Q: What does rev-vdW-DF2 give for an ordered monolayer of the sulfonic acid C4H10O3S (R-SO3H → RSO3* + ½ H2, R = butyl) on Ni(111) (clean surface) (molecules packed at 3.85 per nm², 1 to a cell) (remark: this kind of calculation missed its lab check; such changes were mostly too negative)?
A: The work function shift ΔΦ on coating is -0.48 eV.

Q: What does PBEsol give for the band of the Si-O stretch of OH bonded to Hf and Si (one mode per cell) at the reacting site after the step O-HfCl3* + glycol → O-HfCl2(OCH2CH2OH)* + HCl (earlier: HfCl4 binds at O-H and loses Cl as HCl) on α-cristobalite SiO2(101) with 4.9 single silanols per nm² (1.6 nm² cell) (remark: such values missed their lab check in r2SCAN+rVV10; another conformer than in r2SCAN+rVV10; the product may have lower forms)?
A: The wave number (harmonic) is 804 cm⁻¹.

Q: What does HSE06 on r2SCAN geometries give for a Ga atom (neighbours O at 1.86, 1.87 and 1.90 Å; H at 1.56 Å; nearest metal Ga at 2.99 Å; 1.56 Å from the defect) at interstitial H (charge -1; as H on metal; nearest metals Ga at 1.6 Å, Zn at 2.2 Å, Zn at 2.6 Å, Ga at 3.1 Å and Ga at 3.2 Å) in amorphous indium gallium zinc oxide with an atomic ratio of In:Ga:Zn = 1:2:1 (remark: such values missed their lab check; a learned potential made the glass; usually not the lowest form at this charge; includes a lasting rearrangement of the glass)?
A: The gallium-71 quadrupolar coupling C_Q is -20.4 MHz and the quadrupolar asymmetry parameter η$_{Q}$ is 0.67.

Q: What does r2SCAN molecular dynamics give for the recoil ejection of F from the surface of clean Si(100)-p(2×2) buckled-dimer surface after addition of 6.8 HF per nm² (7.334 eV primary knock-on atom F in the topmost position, 1 F–Si bond to the slab, directed along the normal toward vacuum, 1.18 nm² cell, 0 K, one simulation)?
A: The F$_{3}$Si desorption angle, measured from the normal as it comes clear is 10 degrees, the surface-parallel component of the F$_{3}$Si translational energy at escape is 0.01 eV, the KE_rot + KE_vib of F$_{3}$Si as it clears the surface is 2.91 eV, the E$_{kin}$ of the slab at the instant the ejected F$_{3}$Si clears the surface is 0.18 eV and the maximum displacement magnitude among slab atoms when the F$_{3}$Si has just cleared the surface is 0.14 Å.